PET-MAD-S 1.6 (machine-learned potential) run on YHfSb [P4/nmm] finished: G_VRH = 37.00 GPa, E_Hill = 95.70 GPa, single-crystal elastic constant C11 = 101.8 GPa, single-crystal elastic constant C12 = 73.63 GPa, single-crystal elastic constant C13 = 46.92 GPa, single-crystal elastic constant C33 = 158.5 GPa
PET-OMat-S (machine-learned potential) run on ZrTiCoIn [P4mm] finished: G_VRH = 25.58 GPa, E_Hill = 71.39 GPa, single-crystal elastic constant C11 = 153.4 GPa, single-crystal elastic constant C12 = 90.45 GPa, single-crystal elastic constant C13 = 93.57 GPa, single-crystal elastic constant C33 = 162.8 GPa
PET-OMat-S (machine-learned potential) run on WMo8 [I4/mmm] finished: G_VRH = 114.8 GPa, E_Hill = 298.9 GPa, single-crystal elastic constant C11 = 443.1 GPa, single-crystal elastic constant C12 = 156.9 GPa, single-crystal elastic constant C13 = 156.4 GPa, single-crystal elastic constant C33 = 443.4 GPa
PET-OMat-S (machine-learned potential) run on Pd3Co2In2 [C2/m] finished: G_VRH = 38.05 GPa, E_Hill = 104.0 GPa, Poisson's ratio ν_H in the Hill approximation = 0.366, longitudinal sound velocity v_l (polycrystalline) = 4.223 km s⁻¹, transverse sound velocity v_t of the polycrystalline aggregate = 1.940 km s⁻¹, θ_D from elastic constants = 260.2 K
SevenNet-0 (machine-learned potential) run on BeCu3Te4 [P-43m] finished: G_VRH = 3.32 GPa, E_Hill = 9.78 GPa, single-crystal elastic constant C11 = 60.34 GPa, single-crystal elastic constant C12 = 58.29 GPa, single-crystal elastic constant C44 = 6.91 GPa, Poisson's ratio ν_H in the Hill approximation = 0.472
PET-OMat-S (machine-learned potential) run on Ga2BP2As [I-4m2] finished: G_VRH = 54.40 GPa, E_Hill = 135.8 GPa, single-crystal elastic constant C11 = 168.7 GPa, single-crystal elastic constant C12 = 36.06 GPa, single-crystal elastic constant C13 = 60.46 GPa, single-crystal elastic constant C33 = 156.5 GPa
SevenNet-0 (machine-learned potential) run on Co2Pt5Ni5 [C2/m] finished: G_VRH = 67.42 GPa, E_Hill = 184.1 GPa, Poisson's ratio ν_H in the Hill approximation = 0.365, longitudinal sound velocity v_l (polycrystalline) = 4.626 km s⁻¹, transverse sound velocity v_t of the polycrystalline aggregate = 2.134 km s⁻¹, θ_D from elastic constants = 304.7 K
MACE-MPA-0 (machine-learned potential) run on GdNiGa4Ge2 [R-3m] finished: G_VRH = 28.98 GPa, E_Hill = 76.19 GPa, single-crystal elastic constant C11 = 116.4 GPa, single-crystal elastic constant C12 = 45.06 GPa, single-crystal elastic constant C13 = 46.00 GPa, single-crystal elastic constant C33 = 108.5 GPa
MACE-MPA-0 (machine-learned potential) run on Fe6Ga2N [Fm-3m] (remark: doubtful: the cell is unstable against strain in DFT) finished: G_VRH = 53.90 GPa, E_Hill = 147.2 GPa, single-crystal elastic constant C11 = 212.8 GPa, single-crystal elastic constant C12 = 166.8 GPa, single-crystal elastic constant C44 = 94.21 GPa, Poisson's ratio ν_H in the Hill approximation = 0.365
PET-OMat-S (machine-learned potential) run on KScTe4 [P4/nbm] finished: G_VRH = 16.17 GPa, E_Hill = 40.62 GPa, single-crystal elastic constant C11 = 62.48 GPa, single-crystal elastic constant C12 = 33.71 GPa, single-crystal elastic constant C13 = 11.18 GPa, single-crystal elastic constant C33 = 34.36 GPa
MACE-MPA-0 (machine-learned potential) run on Be2Hg2ZnTe5 [I-4m2] finished: G_VRH = 19.20 GPa, E_Hill = 50.68 GPa, single-crystal elastic constant C11 = 78.55 GPa, single-crystal elastic constant C12 = 21.10 GPa, single-crystal elastic constant C13 = 38.68 GPa, single-crystal elastic constant C33 = 67.59 GPa
MACE-MPA-0 (machine-learned potential) run on Nb3Mo2Rh [Cmmm] finished: G_VRH = 83.08 GPa, E_Hill = 223.6 GPa, Poisson's ratio ν_H in the Hill approximation = 0.346, longitudinal sound velocity v_l (polycrystalline) = 6.078 km s⁻¹, transverse sound velocity v_t of the polycrystalline aggregate = 2.950 km s⁻¹, θ_D from elastic constants = 386.7 K